{"compound": "β-Si3N4(10-10) surface with 4.5 NH2/nm² and 4.5 NH/nm²", "system": "recoil ejection of Si(NH2) from the surface, kick along the outward normal to the group Si(NH2) as a whole, which has 3 Si-N bonds to the surface and whose Si lies 2.23 Å below the highest atom, 1.32 nm² cell at 0 K, one trajectory after a recoil of 18.95 eV", "method": "r2SCAN molecular dynamics", "vertical displacement of Si(NH2) at 65.93 fs [Å]": 3.54, "vertical displacement of Si(NH2) at 79.98 fs [Å]": 4.02, "vertical displacement of Si(NH2) at 96.18 fs [Å]": 4.53}